Simulation summary

GeO₂ glass, one triplet O2 molecule, at one cell's bottleneck, in a ring of 7 Ge and 7 O atoms, centred 2.33 Å from the nearest atom of the undisturbed glass, closest contact O to O 2.65 Å, at the transition state
functional: r2SCAN+rVV10
remark: a learned potential made the glass; the search can miss sites where the gas takes an electron or reacts
highest harmonic vibrational wavenumber of the guest in the rigid glass: 1620 1/cm
2nd highest harmonic frequency from the guest-only partial Hessian: 220 1/cm
3rd highest guest harmonic frequency in the frozen-host approximation: 200 1/cm
4th highest harmonic normal-mode frequency of the gas species with the glass network fixed: 150 1/cm
5th highest harmonic normal-mode frequency of the gas species with the glass network fixed: 100 1/cm

amorphous GeSe2, one CH4 molecule, at one cell's lowest site, centred 1.9 Å from the nearest atom of the undisturbed glass, closest contact H to Se 2.99 Å, at rest
functional: r2SCAN+rVV10
remark: a learned potential made the glass; counted from a lower form of the glass
13th highest harmonic normal-mode frequency of the gas species with the glass network fixed: 120 1/cm
14th highest harmonic normal-mode frequency of the gas species with the glass network fixed: 100 1/cm
15th highest harmonic normal-mode frequency of the gas species with the glass network fixed: 90 1/cm

LaAlO₃ glass, one He atom, at one cell's bottleneck, in a ring of 2 Al, 2 La and 4 O atoms, centred 1.2 Å from the nearest atom of the undisturbed glass, closest contact He to O 2.18 Å, at the transition state
functional: r2SCAN+rVV10
remark: a learned potential made the glass; bonds of the glass change
highest harmonic vibrational wavenumber of the guest in the rigid glass: 680 1/cm
2nd highest harmonic frequency from the guest-only partial Hessian: 350 1/cm

amorphous Al3O3N, one N2 molecule, at one cell's lowest site, centred 1.58 Å from the nearest atom of the undisturbed glass, closest contact N to Al 2.13 Å, at rest
functional: r2SCAN+rVV10
remark: a learned potential made the glass; bonds of the glass change; for the intact gas, which may also react with the glass
highest harmonic vibrational wavenumber of the guest in the rigid glass: 2460 1/cm
2nd highest harmonic frequency from the guest-only partial Hessian: 370 1/cm
3rd highest guest harmonic frequency in the frozen-host approximation: 310 1/cm
4th highest harmonic normal-mode frequency of the gas species with the glass network fixed: 270 1/cm
5th highest harmonic normal-mode frequency of the gas species with the glass network fixed: 230 1/cm
6th highest harmonic normal-mode frequency of the gas species with the glass network fixed: 170 1/cm

Ga₂O₃ glass, one triplet O2 molecule, at one cell's bottleneck, centred 2 Å from the nearest atom of the undisturbed glass, closest contact O to Ga 2.14 Å, at the transition state
functional: r2SCAN+rVV10
remark: a learned potential made the glass; bonds of the glass change; the search can miss sites where the gas takes an electron or reacts; the gas only turns or shifts at the saddle; a lower path may be missing
highest harmonic vibrational wavenumber of the guest in the rigid glass: 1440 1/cm
2nd highest harmonic frequency from the guest-only partial Hessian: 370 1/cm
3rd highest guest harmonic frequency in the frozen-host approximation: 310 1/cm
4th highest harmonic normal-mode frequency of the gas species with the glass network fixed: 280 1/cm
5th highest harmonic normal-mode frequency of the gas species with the glass network fixed: 220 1/cm

a-SiCN:H with 21 at.% H (modeled as Si₄₆N₃₂C₂₆H₂₈), one NH3 molecule, at one cell's bottleneck, in a ring of 10 Si, 6 C and 4 N atoms, centred 1.79 Å from the nearest atom of the undisturbed glass, closest contact H to N 1.85 Å, at the transition state
functional: r2SCAN+rVV10
remark: the glass is a bond-switching model; for the intact gas, which may also react with the glass
highest harmonic vibrational wavenumber of the guest in the rigid glass: 3500 1/cm
2nd highest harmonic frequency from the guest-only partial Hessian: 3470 1/cm
3rd highest guest harmonic frequency in the frozen-host approximation: 3380 1/cm
4th highest harmonic normal-mode frequency of the gas species with the glass network fixed: 1680 1/cm
5th highest harmonic normal-mode frequency of the gas species with the glass network fixed: 1640 1/cm
6th highest harmonic normal-mode frequency of the gas species with the glass network fixed: 1140 1/cm

La₂Si₂O₇ glass, one H2O molecule, at one cell's bottleneck, in a ring of 2 La, 3 Si and 5 O atoms, centred 1.29 Å from the nearest atom of the undisturbed glass, closest contact H to O 1.82 Å, at the transition state
functional: r2SCAN+rVV10
remark: a learned potential made the glass; bonds of the glass change; for the intact gas, which may also react with the glass; a lower path may be missing
7th highest harmonic normal-mode frequency of the gas species with the glass network fixed: 350 1/cm
8th highest harmonic normal-mode frequency of the gas species with the glass network fixed: 290 1/cm

amorphous TiSi2O6, one CH4 molecule, at one cell's lowest site, centred 3.24 Å from the nearest atom of the undisturbed glass, closest contact H to O 2.45 Å, at rest
functional: r2SCAN+rVV10
remark: a learned potential made the glass
7th highest harmonic normal-mode frequency of the gas species with the glass network fixed: 1320 1/cm
8th highest harmonic normal-mode frequency of the gas species with the glass network fixed: 1310 1/cm
9th highest harmonic normal-mode frequency of the gas species with the glass network fixed: 1310 1/cm
10th highest harmonic normal-mode frequency of the gas species with the glass network fixed: 180 1/cm
11th highest harmonic normal-mode frequency of the gas species with the glass network fixed: 170 1/cm
12th highest harmonic normal-mode frequency of the gas species with the glass network fixed: 150 1/cm

GeSe glass, one H2O molecule, at one cell's lowest site, centred 2.92 Å from the nearest atom of the undisturbed glass, closest contact H to Se 2.56 Å, at rest
functional: r2SCAN+rVV10
remark: a learned potential made the glass
7th highest harmonic normal-mode frequency of the gas species with the glass network fixed: 180 1/cm
8th highest harmonic normal-mode frequency of the gas species with the glass network fixed: 150 1/cm
9th highest harmonic normal-mode frequency of the gas species with the glass network fixed: 110 1/cm

amorphous SiO_x (x = 1.5) in a supercell of composition Si₄₄O₆₆, one N2 molecule, at one cell's bottleneck, in a ring of 6 Si and 6 O atoms, centred 1.96 Å from the nearest atom of the undisturbed glass, closest contact N to O 2.44 Å, at the transition state
functional: r2SCAN+rVV10
remark: the glass is a bond-switching model
highest harmonic vibrational wavenumber of the guest in the rigid glass: 2460 1/cm
2nd highest harmonic frequency from the guest-only partial Hessian: 330 1/cm
3rd highest guest harmonic frequency in the frozen-host approximation: 290 1/cm
4th highest harmonic normal-mode frequency of the gas species with the glass network fixed: 240 1/cm
5th highest harmonic normal-mode frequency of the gas species with the glass network fixed: 200 1/cm

Hf₂Si₂O₅N₂ glass, one H2O molecule, at one cell's bottleneck, in a ring of 3 Hf, 2 Si, 1 N and 4 O atoms, centred 1.84 Å from the nearest atom of the undisturbed glass, closest contact H to O 1.45 Å, at the transition state
functional: r2SCAN+rVV10
remark: a learned potential made the glass; for the intact gas, which may also react with the glass
highest harmonic vibrational wavenumber of the guest in the rigid glass: 3710 1/cm
2nd highest harmonic frequency from the guest-only partial Hessian: 3100 1/cm
3rd highest guest harmonic frequency in the frozen-host approximation: 1620 1/cm
4th highest harmonic normal-mode frequency of the gas species with the glass network fixed: 1110 1/cm
5th highest harmonic normal-mode frequency of the gas species with the glass network fixed: 810 1/cm
6th highest harmonic normal-mode frequency of the gas species with the glass network fixed: 540 1/cm

amorphous As2Se3, one CH4 molecule, at one cell's lowest site, centred 2.97 Å from the nearest atom of the undisturbed glass, closest contact H to Se 2.78 Å, at rest
functional: r2SCAN+rVV10
remark: a learned potential made the glass
highest harmonic vibrational wavenumber of the guest in the rigid glass: 3120 1/cm
2nd highest harmonic frequency from the guest-only partial Hessian: 3110 1/cm
3rd highest guest harmonic frequency in the frozen-host approximation: 3100 1/cm
4th highest harmonic normal-mode frequency of the gas species with the glass network fixed: 2970 1/cm
5th highest harmonic normal-mode frequency of the gas species with the glass network fixed: 1530 1/cm
6th highest harmonic normal-mode frequency of the gas species with the glass network fixed: 1520 1/cm

Y₂Si₂O₇ glass, one H2 molecule, at one cell's lowest site, centred 2.44 Å from the nearest atom of the undisturbed glass, closest contact H to O 2.24 Å, at rest
functional: r2SCAN+rVV10
remark: a learned potential made the glass
highest harmonic vibrational wavenumber of the guest in the rigid glass: 4230 1/cm
2nd highest harmonic frequency from the guest-only partial Hessian: 710 1/cm
3rd highest guest harmonic frequency in the frozen-host approximation: 520 1/cm
4th highest harmonic normal-mode frequency of the gas species with the glass network fixed: 470 1/cm
5th highest harmonic normal-mode frequency of the gas species with the glass network fixed: 430 1/cm
6th highest harmonic normal-mode frequency of the gas species with the glass network fixed: 300 1/cm

MgSiO₃ glass, one Ar atom, at one cell's bottleneck, in a ring of 3 Mg, 3 Si and 6 O atoms, centred 2.03 Å from the nearest atom of the undisturbed glass, closest contact Ar to O 2.60 Å, at the transition state
functional: r2SCAN+rVV10
remark: a learned potential made the glass; bonds of the glass change; one of the path's saddles is unconfirmed, so the barrier may be too low; a lower path may be missing
highest harmonic vibrational wavenumber of the guest in the rigid glass: 250 1/cm
2nd highest harmonic frequency from the guest-only partial Hessian: 200 1/cm

normal-density amorphous SiO₂ generated by bond switching, one NO molecule, at one cell's lowest site, centred 3.1 Å from the nearest atom of the undisturbed glass, closest contact O to O 2.92 Å, at rest
functional: r2SCAN+rVV10
remark: the glass is a bond-switching model; the search can miss sites where the gas takes an electron or reacts
highest harmonic vibrational wavenumber of the guest in the rigid glass: 1980 1/cm
2nd highest harmonic frequency from the guest-only partial Hessian: 120 1/cm
3rd highest guest harmonic frequency in the frozen-host approximation: 110 1/cm
4th highest harmonic normal-mode frequency of the gas species with the glass network fixed: 80 1/cm
5th highest harmonic normal-mode frequency of the gas species with the glass network fixed: 70 1/cm
6th highest harmonic normal-mode frequency of the gas species with the glass network fixed: 60 1/cm

GeS₂ glass, one CH4 molecule, at one cell's bottleneck, centred 2.02 Å from the nearest atom of the undisturbed glass, closest contact H to S 2.69 Å, at the transition state
functional: r2SCAN+rVV10
remark: a learned potential made the glass; the top is approximate, as no saddle converged
13th highest harmonic normal-mode frequency of the gas species with the glass network fixed: 140 1/cm
14th highest harmonic normal-mode frequency of the gas species with the glass network fixed: 90 1/cm